stack of hcp ruthenium (0001) topped by bcc molybdenum (110), min. energy of 3 small samples, bottom → top, 15:14 in-plane cells, strain ε_max = 1.4%, twist θ = 11° between close-packed rows, ~50 at.% randomly swapped between the two interface planes | RPBE (remark: the same calculation in r2SCAN missed its lab check; the mixing is imposed, and needn't be stable) | work of adhesion (between the lower Ru and the upper Mo, including the energy of unmixing): 4.17 J/m²
δ-Ni2Si(010) / 4 atomic planes of hcp Ru(0001) / δ-Ni2Si(010) junction, films in order from the bottom, supercell of 2/11/2 surface cells, strained ≤ 2.3% to match, close-packed rows of each film at 1° then 1° to those of the film below | RPBE (remark: the same calculation in r2SCAN missed its lab check; an idealized interface) | work of adhesion (between the Ru and the upper Ni2Si): 3.51 J/m²
two-terminal structure with hcp Ru(0001) leads joined by a B1-phase TaC(001) film of 4 atomic planes, films in order from the bottom, supercell of 5/3/5 surface cells, strained ≤ 2.5% to match, close-packed rows of each film at 14° then 14° to those of the film below | RPBE (remark: the same calculation in r2SCAN missed its lab check; an idealized interface; a lower structure may exist) | work of adhesion (between the TaC and the upper Ru): 2.52 J/m²
fcc Rh(111) / 1 atomic plane of hcp Ru(0001) / fcc Rh(111) junction, listed from the bottom up, strained by up to 0.4%, close-packed rows parallel, the two leads twinned | r2SCAN (remark: this method missed its lab check; an idealized interface; it has moments that may be an artifact) | work of adhesion (between the Ru and the upper Rh): 5.19 J/m²
the CsCl-type RuAl(110) / CsCl-type IrAl(110) junction, listed from the bottom up, strained by up to 0.2%, close-packed rows parallel | RPBE (remark: the same calculation in r2SCAN missed its lab check; an idealized interface) | work of adhesion (between the lower RuAl and the upper IrAl): 4.13 J/m²
the Pd3Si-terminated Fe2P-type Pd2Si(0001) / 4 atomic planes of hcp Ru(0001) / Pd3Si-terminated Fe2P-type Pd2Si(0001) junction, listed from the bottom up, matched at 3:19:3 surface cells, strained by up to 3.3%, each crystal's close-packed rows turned from the last one's by 3° then 3°, the two leads aligned | RPBE (remark: the same calculation in r2SCAN missed its lab check; an idealized interface; a lower structure may exist) | work of adhesion (between the Ru and the upper Pd2Si): 2.40 J/m²
fcc Ir(111)/bcc W(110)/fcc Ir(111) sandwich with 7 atomic layers of W, stack listed bottom to top, 15:14:15 surface unit cells, maximum strain 1.8%, twist between close-packed rows of successive crystals 11° then 11°, leads twinned | PBEsol (remark: the same calculation in r2SCAN missed its lab check; an idealized interface) | work of adhesion (between the W and the upper Ir): 5.70 J/m²
the rock-salt TiN(001) / hcp Ru(0001) junction, listed from the bottom up, matched at 11:16 surface cells, strained by up to 1.5%, each crystal's close-packed rows turned from the last one's by 4° | PBEsol (remark: the same calculation in r2SCAN missed its lab check; an idealized interface; a lower structure may exist) | work of adhesion (between the lower TiN and the upper Ru): 2.22 J/m²
the fcc Cu(111) / fluorite PtAl2(110) junction, listed from the bottom up, matched at 14:3 surface cells, strained by up to 2.4%, each crystal's close-packed rows turned from the last one's by 4° | PBEsol (remark: the same calculation in r2SCAN missed its lab check; an idealized interface) | work of adhesion (between the lower Cu and the upper PtAl2): 2.71 J/m²
CsCl-type RuAl(110) / 4 atomic planes of bcc W(110) / CsCl-type RuAl(110) junction, layers bottom-up, 2:4:2 surface cells, max. strain 3.9%, close-packed directions parallel | PBEsol (remark: the same calculation in r2SCAN missed its lab check; an idealized interface) | work of adhesion (between the W and the upper RuAl): 5.94 J/m²
the fcc Cu(111) / MnP-type PtSi(010) junction, listed from the bottom up, matched at 24:4 surface cells, strained by up to 1.2%, each crystal's close-packed rows turned from the last one's by 8° | RPBE (remark: the same calculation in r2SCAN missed its lab check; an idealized interface) | work of adhesion (between the lower Cu and the upper PtSi): 1.79 J/m²
the fcc Cu(111) / Pmmn Cu3Al(100) junction, listed from the bottom up, matched at 4:1 surface cells, strained by up to 1.1%, close-packed rows parallel | PBEsol (remark: the same calculation in r2SCAN missed its lab check; an idealized interface) | work of adhesion (between the lower Cu and the upper Cu3Al): 3.19 J/m²
Cu(111)/NbSi2(0001) (fcc/C40) heterointerface, layers listed bottom to top, 4:1 commensurate supercell, up to 2.7% strain, close-packed directions misaligned by 28° between successive crystals | PBEsol (remark: the same calculation in r2SCAN missed its lab check; an idealized interface) | work of adhesion (between the lower Cu and the upper NbSi2): 3.48 J/m²
bcc Mo(110) / Sc-terminated C15 Al2Sc(111) junction, stack given from the bottom up, 14/4 in-plane cell matching, maximum strain 1.9%, parallel close-packed rows | r2SCAN (remark: this method missed its lab check; an idealized interface) | work of adhesion (between the lower Mo and the upper Al2Sc): 3.05 J/m²
B20 CoSi(001) / 4 atomic planes of hcp Ru(0001) / B20 CoSi(001) junction, films in order from the bottom, supercell of 5/15/5 surface cells, strained ≤ 1.7% to match, close-packed rows of each film at 3° then 3° to those of the film below | RPBE (remark: the same calculation in r2SCAN missed its lab check; an idealized interface) | work of adhesion (between the Ru and the upper CoSi): 3.08 J/m²
the Ti-terminated rock-salt TiN(111) / fcc Rh(111) junction, listed from the bottom up, matched at 7:9 surface cells, strained by up to 0.9%, each crystal's close-packed rows turned from the last one's by 19° | RPBE (remark: the same calculation in r2SCAN missed its lab check; an idealized interface) | work of adhesion (between the lower TiN and the upper Rh): 4.73 J/m²
slab of Ti-terminated rocksalt TiN(111) (7 atomic layers) sandwiched between two C11b MoSi2(110) electrodes, films in order from the bottom, supercell of 3/7/3 surface cells, strained ≤ 0.8% to match, close-packed rows of each film at 19° then 19° to those of the film below | PBEsol (remark: the same calculation in r2SCAN missed its lab check; an idealized interface) | work of adhesion (between the TiN and the upper MoSi2): 4.57 J/m²
MnP-type NiSi(010) / rock-salt TiN(001) junction, layers listed bottom to top, 5:16 commensurate supercell, up to 2.4% strain, close-packed directions misaligned by 3° between successive crystals | RPBE (remark: the same calculation in r2SCAN missed its lab check; an idealized interface; a lower structure may exist) | work of adhesion (between the lower NiSi and the upper TiN): 0.74 J/m²
the CsCl-type RuAl(110) / 4 atomic planes of rock-salt TiN(001) / CsCl-type RuAl(110) junction, listed from the bottom up, matched at 7:10:7 surface cells, strained by up to 0.9%, each crystal's close-packed rows turned from the last one's by 9° then 9° | r2SCAN (remark: this method missed its lab check; an idealized interface; it has moments that may be an artifact; a lower structure may exist) | work of adhesion (between the TiN and the upper RuAl): 2.17 J/m²
CsCl-type RuAl(110) / MnP-type NiSi(010) junction, layers listed bottom to top, 9:4 commensurate supercell, up to 2% strain, close-packed directions misaligned by 9° between successive crystals | r2SCAN (remark: this method missed its lab check; an idealized interface; it has moments that may be an artifact; a lower structure may exist) | work of adhesion (between the lower RuAl and the upper NiSi): 4.17 J/m²
fcc Cu(111)/Rh(111) bimetal junction with fcc Rh, layers listed bottom to top, 13:12 commensurate supercell, up to 1.1% strain, close-packed directions misaligned by 16° between successive crystals | PBEsol (remark: the same calculation in r2SCAN missed its lab check; an idealized interface) | work of adhesion (between the lower Cu and the upper Rh): 3.48 J/m²
fcc Cu(111) / Zr-terminated CrB-type ZrSi(010) junction, stack given from the bottom up, 15/6 in-plane cell matching, maximum strain 1.5%, parallel close-packed rows | PBEsol (remark: the same calculation in r2SCAN missed its lab check; an idealized interface) | work of adhesion (between the lower Cu and the upper ZrSi): 2.73 J/m²
bcc W(110) / D022 Al3Ti(112) junction, stack given from the bottom up, 12/3 in-plane cell matching, maximum strain 1.1%, parallel close-packed rows | r2SCAN (remark: this method missed its lab check; an idealized interface; it has moments that may be an artifact) | work of adhesion (between the lower W and the upper Al3Ti): 4.44 J/m²
the hcp Ru(0001) / 7 atomic planes of N-terminated rock-salt TiN(111) / fcc Rh(111) junction, listed from the bottom up, matched at 9:7:9 surface cells, strained by up to 1.4%, each crystal's close-packed rows turned from the last one's by 19° then 19° | RPBE (remark: the same calculation in r2SCAN missed its lab check; an idealized interface) | work of adhesion (between the lower Ru and the TiN): 1.81 J/m² | work of adhesion (between the TiN and the upper Rh): 1.26 J/m²
the bcc Mo(110) / fcc Al(111) junction, listed from the bottom up, strained by up to 1.7%, each crystal's close-packed rows turned from the last one's by 12° | RPBE (remark: the same calculation in r2SCAN missed its lab check; an idealized interface) | work of adhesion (between the lower Mo and the upper Al): 3.32 J/m²
bcc Mo(110) / 6 atomic planes of Ta-terminated anti-CdI2-type Ta2N(0001) / bcc Mo(110) junction, layers bottom-up, 9:8:9 surface cells, max. strain 2.5%, close-packed directions parallel | r2SCAN (remark: this method missed its lab check; an idealized interface) | work of adhesion (between the Ta2N and the upper Mo): 5.68 J/m²
Cu(111) under a methylated silica monolayer that faces it with 4 methyl groups per Si8O12 cell, a model of a low-k dielectric | RPBE+D4 (remark: not checked against measurements; an idealized interface) | work of adhesion: 0.207 J/m²
heterostructure of two (110)-oriented body-centered cubic molybdenum leads separated by 6 atomic planes of (001)-oriented TiN in the rock-salt structure, films in order from the bottom, supercell of 7/5/7 surface cells, strained ≤ 2.6% to match, close-packed rows of each film at 9° then 9° to those of the film below | RPBE (remark: the same calculation in r2SCAN missed its lab check; an idealized interface) | work of adhesion (between the TiN and the upper Mo): 2.05 J/m²
the coincidence interface of Ru(0001) with Ti(0001), matched at 16:13 surface cells, rotated by 13.9°, Ti strained by 2.2% and 2.2% | PBEsol (remark: the same calculation in r2SCAN missed its lab check; an idealized interface; its electronic or magnetic state is unsure) | work of adhesion: 5.30 J/m²
bcc W(110) / Si-terminated fluorite CoSi2(111) junction, layers listed bottom to top, 12:7 commensurate supercell, up to 1.4% strain, close-packed directions misaligned by 24° between successive crystals | PBEsol (remark: the same calculation in r2SCAN missed its lab check; an idealized interface) | work of adhesion (between the lower W and the upper CoSi2): 4.07 J/m²
Si-terminated fluorite NiSi2(111) / 7 atomic planes of N-terminated rock-salt TaN(111) / Si-terminated fluorite NiSi2(111) junction, bottom/middle/top, surface cell ratio 3:4:3, ε_max = 3%, in-plane rotation of close-packed rows between adjacent crystals 30° (lower interface), 30° (upper interface), leads co-oriented | r2SCAN (remark: this method missed its lab check; an idealized interface) | work of adhesion (between the TaN and the upper NiSi2): 0.95 J/m²
coincidence interface of Ru(0001) with two sheets of graphene, 13:16 coincidence cell, 13.9° rotation, graphene strained -1% and -1% | rev-vdW-DF2 (remark: the same calculation in r2SCAN missed its lab check; an idealized interface; a lower structure may exist) | work of adhesion: 0.57 J/m²